| crystal | space group | case | method | remark | (−1/+1) CTL above the VBM [eV] | (−1/+1) CTL below the CBM [eV] |
|---|---|---|---|---|---|---|
| rhombohedral barium titanium oxide | R3m, rhombohedral | Ga_Ba | DD-RSH-CAM | this method missed its lab check | 3.75 | 1.55 |